amorphous InGaZnO4 generated with a cooling rate of 3 K/ps, O atom (neighbours Zn at 1.95 Å (which has 4 O), In at 2.01 Å (4 O), In at 2.09 Å (5 O)), quenched structure 2, no defects, broadening of 1 eV, energy axis shifted so the ZnO peak matches experiment; r2SCAN with half a core hole (remark: such values missed their lab check; a learned potential made the glass); O K-edge absorption onset at a cross section of 0.25 Mb 531.06 eV; centroid energy of the O K-edge absorption spectrum between 528 and 548 eV 538.33 eV; oxygen K-edge absorption peak energy (1st of 3 peaks) 532.9 eV; photon energy of O K-edge absorption peak 2 of 3 535.3 eV; oxygen K-edge NEXAFS peak position (3rd peak out of 3) 539.0 eV
amorphous In-Ga oxide (In:Ga = 3:1), O atom (neighbours In at 2.14 Å (which has 6 O), In at 2.19 Å (6 O), In at 2.19 Å (6 O), In at 2.35 Å (6 O)), defect-free, quenched sample 4, 1 eV broadening, energy scale calibrated to ZnO's measured peak; r2SCAN with a full core hole (remark: such values missed their lab check; a learned potential made the glass); O K-edge absorption onset at a cross section of 0.25 Mb 531.66 eV; centroid energy of the O K-edge absorption spectrum between 528 and 548 eV 538.08 eV; oxygen K-edge absorption peak energy (1st of 3 peaks) 533.5 eV; photon energy of O K-edge absorption peak 2 of 3 536.3 eV; oxygen K-edge NEXAFS peak position (3rd peak out of 3) 538.6 eV
amorphous In-Ga-Zn oxide (In:Ga:Zn = 1:2:1), O atom (neighbours Ga at 1.83 Å (which has 4 O), Ga at 1.89 Å (4 O), Zn at 1.92 Å (4 O); 2.41 Å from the defect) at an O vacancy (charge 0; the missing O was bonded to 3 Ga; nearest metals Ga at 1.5 Å, Ga at 1.7 Å, Ga at 2.6 Å, Ga at 3.4 Å and Zn at 3.4 Å), 1 eV broadening, energy scale calibrated to ZnO's measured peak; r2SCAN with half a core hole (remark: such values missed their lab check; a learned potential made the glass); O K-edge absorption onset at a cross section of 0.25 Mb 532.95 eV; centroid energy of the O K-edge absorption spectrum between 528 and 548 eV 539.26 eV; oxygen K-edge absorption peak energy (1st of 3 peaks) 536.2 eV; photon energy of O K-edge absorption peak 2 of 3 540.1 eV; oxygen K-edge NEXAFS peak position (3rd peak out of 3) 546.9 eV
amorphous In-Ga-Zn oxide (In:Ga:Zn = 4:1:1), O atom (neighbours Ga at 1.90 Å (which has 5 O), In at 2.01 Å (5 O), In at 2.07 Å (6 O)), defect-free, quenched sample 3, 1 eV broadening, energy scale calibrated to ZnO's measured peak; r2SCAN with a full core hole (remark: such values missed their lab check; a learned potential made the glass); O K-edge absorption onset at a cross section of 0.25 Mb 531.76 eV; centroid energy of the O K-edge absorption spectrum between 528 and 548 eV 538.52 eV; oxygen K-edge absorption peak energy (1st of 2 peaks) 534.0 eV; photon energy of O K-edge absorption peak 2 of 2 537.4 eV
amorphous oxide of In and Zn in the atomic ratio 1:1, O atom (neighbours Zn at 2.03 Å (which has 4 O), In at 2.09 Å (5 O), In at 2.19 Å (6 O), In at 2.27 Å (6 O)), quenched structure 1, no defects, broadening of 1 eV, energy axis shifted so the ZnO peak matches experiment; r2SCAN with a full core hole (remark: such values missed their lab check; a learned potential made the glass); O K-edge absorption onset at a cross section of 0.25 Mb 531.67 eV; centroid energy of the O K-edge absorption spectrum between 528 and 548 eV 538.23 eV; oxygen K-edge absorption peak energy (1st of 3 peaks) 533.7 eV; photon energy of O K-edge absorption peak 2 of 3 536.2 eV; oxygen K-edge NEXAFS peak position (3rd peak out of 3) 538.5 eV
amorphous InGaZnO_x (In/Ga/Zn molar ratio 5/1/6), mean spectrum of 8 random O atoms, quenched structure 4, no defects, broadening of 1 eV, energy axis shifted so the ZnO peak matches experiment; r2SCAN with half a core hole (remark: such values missed their lab check; a learned potential made the glass); O K-edge absorption onset at a cross section of 0.25 Mb 531.43 eV; centroid energy of the O K-edge absorption spectrum between 528 and 548 eV 538.59 eV; oxygen K-shell absorption peak energy Ep (only peak) 535.9 eV
amorphous In-Ga-Zn oxide (In:Ga:Zn = 10:1:1), O atom (neighbours In at 2.15 Å (which has 3 O), In at 2.17 Å (5 O), In at 2.19 Å (5 O), In at 2.37 Å (6 O); 2.45 Å from the defect) at an O vacancy (charge 0; the missing O was bonded to 3 In; nearest metals In at 1.5 Å, In at 1.9 Å, In at 2.6 Å, In at 3.0 Å and In at 3.5 Å), 1 eV broadening, energy scale calibrated to ZnO's measured peak; LAK with a full core hole on r2SCAN geometries (remark: such values missed their lab check; a learned potential made the glass); O K-edge absorption onset at a cross section of 0.25 Mb 531.19 eV; centroid energy of the O K-edge absorption spectrum between 528 and 548 eV 538.10 eV; oxygen K-edge absorption peak energy (1st of 2 peaks) 533.5 eV; photon energy of O K-edge absorption peak 2 of 2 538.4 eV
amorphous InGaZnO_x (In/Ga/Zn molar ratio 1/3/2), O atom (neighbours Ga at 1.82 Å (which has 4 O), Ga at 1.86 Å (5 O), In at 2.25 Å (6 O)), quenched structure 1, no defects, broadening of 1 eV, energy axis shifted so the ZnO peak matches experiment; r2SCAN with a full core hole (remark: such values missed their lab check; a learned potential made the glass); O K-edge absorption onset at a cross section of 0.25 Mb 532.46 eV; centroid energy of the O K-edge absorption spectrum between 528 and 548 eV 538.49 eV; oxygen K-edge absorption peak energy (1st of 5 peaks) 534.1 eV; photon energy of O K-edge absorption peak 2 of 5 535.7 eV; oxygen K-edge NEXAFS peak position (3rd peak out of 5) 538.0 eV; position of the 4th of 5 absorption peaks at the O K edge 540.7 eV
amorphous InGaZnO_x (In/Ga/Zn molar ratio 3/1/1), O atom (neighbours Ga at 1.89 Å (which has 4 O), Zn at 1.91 Å (5 O), In at 2.11 Å (5 O), In at 2.29 Å (5 O)), quenched structure 4, no defects, broadening of 1 eV, energy axis shifted so the ZnO peak matches experiment; r2SCAN with a full core hole (remark: such values missed their lab check; a learned potential made the glass); O K-edge absorption onset at a cross section of 0.25 Mb 532.62 eV; centroid energy of the O K-edge absorption spectrum between 528 and 548 eV 538.48 eV; oxygen K-shell absorption peak energy Ep (only peak) 536.6 eV
amorphous InGaZnO_x (In/Ga/Zn molar ratio 2/1/1), O atom (neighbours Ga at 1.86 Å (which has 5 O), Zn at 1.87 Å (4 O), In at 2.05 Å (5 O); 2.51 Å from the defect) at an O vacancy (charge +2; the missing O was bonded to 2 In and 2 Zn; nearest metals Zn at 2.2 Å, Zn at 2.4 Å, In at 2.5 Å, In at 2.7 Å and Ga at 2.9 Å), smeared by 1 eV, energy axis anchored to the peak position measured for ZnO; LAK with a full core hole on r2SCAN geometries (remark: such values missed their lab check; a learned potential made the glass; includes a lasting rearrangement of the glass); O K-edge absorption onset at a cross section of 0.25 Mb 531.49 eV; centroid energy of the O K-edge absorption spectrum between 528 and 548 eV 538.95 eV; oxygen K-edge absorption peak energy (1st of 5 peaks) 533.2 eV; photon energy of O K-edge absorption peak 2 of 5 535.6 eV; oxygen K-edge NEXAFS peak position (3rd peak out of 5) 537.8 eV; position of the 4th of 5 absorption peaks at the O K edge 541.8 eV
glassy Ga2O3, O atom (neighbours Ga at 1.78 Å (which has 4 O), Ga at 1.78 Å (4 O); 3.63 Å from the defect) at an O vacancy (charge 0; the missing O was bonded to 3 Ga; nearest metals Ga at 1.3 Å, Ga at 1.7 Å, Ga at 2.4 Å, Ga at 3.3 Å and Ga at 3.7 Å), smeared by 1 eV, energy axis anchored to the peak position measured for ZnO; r2SCAN with half a core hole (remark: such values missed their lab check; a learned potential made the glass); O K-edge absorption onset at a cross section of 0.25 Mb 531.80 eV; centroid energy of the O K-edge absorption spectrum between 528 and 548 eV 539.16 eV; oxygen K-edge absorption peak energy (1st of 3 peaks) 535.7 eV; photon energy of O K-edge absorption peak 2 of 3 539.4 eV; oxygen K-edge NEXAFS peak position (3rd peak out of 3) 543.5 eV
amorphous In2O3, O atom (neighbours In at 2.10 Å (which has 5 O), In at 2.12 Å (5 O), In at 2.30 Å (6 O), In at 2.30 Å (6 O)), defect-free, quenched sample 4, 1 eV broadening, energy scale calibrated to ZnO's measured peak; r2SCAN with a full core hole (remark: such values missed their lab check; a learned potential made the glass); O K-edge absorption onset at a cross section of 0.25 Mb 531.52 eV; centroid energy of the O K-edge absorption spectrum between 528 and 548 eV 538.19 eV; oxygen K-edge absorption peak energy (1st of 3 peaks) 533.4 eV; photon energy of O K-edge absorption peak 2 of 3 537.9 eV; oxygen K-edge NEXAFS peak position (3rd peak out of 3) 543.8 eV